DFT results

formula & symmetry & system & functional & result \\
\hline
rock-salt ScS & Fm-3m & spin-orbit: if heavy & DFT-r2SCAN & r2SCAN logarithmically averaged phonon energy ħω_log, with the spin-orbit coupling correction if any 16.2 meV; clean-limit London penetration depth 40 nm; intrinsic coherence length ξ$_{0}$ (r²SCAN, SOC-corrected where applicable) 66 nm; relative spread of the superconducting gap over the Fermi surface (r2SCAN, with any SOC correction) 54 %; λ⟨ω²⟩ (r2SCAN, with any SOC correction) 324 meV² \\
orthorhombic In$_{6}$Hg$_{3}$P$_{7}$Se$_{2}$ & No. 44 & - & r2SCAN+rVV10 & net spin moment 0.00 Bohr magnetons per atom \\
cubic Sn$_{2}$Mn$_{3}$Li$_{3}$ & No. 224 & - & DFT-r2SCAN & formation energy -0.20 eV/atom \\
Pd2Be17 & P-6m2 & - & DFT-r2SCAN & volume 8.7 A^3/atom \\